DFT results

Task: estimate the PET-OMat-S (machine-learned potential) result for Mn3Ti5Ge4 (#12).
Answer: bulk modulus 135 GPa

Task: estimate the r²SCAN result for SnNa2TeO6 (#146) (+1% [0001] uniaxial strain).
Answer: energy relative to the unstrained cell 0.355 meV/atom and uniaxial stress, positive in tension 0.861 GPa

Q: What does vdW-DF3-opt2 give for BaSn2 (Pnma) (remark: doubtful: it includes the strain energy of another functional's geometry)?
A: The energy of formation is -0.6 eV/atom.

Q: What does r²SCAN give for Zn2Mn6CN (#225) (remark: doubtful: two programs disagree under PBEsol)?
A: The density of states within about 0.4 eV of the Fermi level is 0.381 states/eV per atom and the largest spin moment on one atom is 3.311 μB.

Task: estimate the PET-OMat-S (machine-learned potential) result for ordered Cd0.25Hg0.75Te0.5Se0.5 (#5).
Answer: transverse speed of sound in a polycrystal 1.418 km/s and elastic Debye temperature 146.7 K

Task: estimate the r2SCAN+SOC result for Au2BaP4 (#139).
Answer: density of states within about 0.2 eV of the Fermi level 0.303 states/eV per atom

Task: estimate the PBEsol result for Sc4AsSe3 (#65).
Answer: volume 20 Å³/atom

Task: estimate the HISS result for RhNiY (#187) (at the lattice parameters of YNiCu).
Answer: net moment 0.0 μB/atom

Q: What does HSE06 give for InPdCa2N (#123)?
A: The lowest optical phonon at the zone centre (negative if imaginary) is -73.27 cm⁻¹.

Q: What does r²SCAN give for Cr3Sr2As2O2 (#119) (-3% biaxial strain in (001), no Poisson relaxation) (remark: without LO-TO splitting)?
A: The top optical phonon is 578 cm-1.

Q: What does PBEsol give for ZnFr4Sb2 (#166)?
A: The volume is 52 Å³/atom.

Q: What does PET-MAD-S 1.6+D3(BJ) (machine-learned potential) give for KFrBr2 (#166)?
A: The bulk modulus is 13 GPa.